Within RPBE on rescaled r2SCAN geometries, a freestanding 1.18 nm thick membrane with (111) surface orientation, made of Mo (molybdenum) (Im-3m, cubic) (slab of 13 atomic layers, ordered Cl adlayer (5.8 atoms/nm²) on the top surface, 300 K, transport along [1-21]) (remark: not checked against measurements) is found to have a ballistic Landauer conductance per unit width at μ − E_F = -0.2 eV of 6.33 G₀/nm, a ballistic Landauer conductance per unit width at μ − E_F = -0.1 eV of 6.57 G₀/nm, a ballistic Landauer conductance per unit width at μ − E_F = +0.1 eV of 6.22 G₀/nm and a ballistic Landauer conductance per unit width at μ − E_F = +0.2 eV of 4.23 G₀/nm.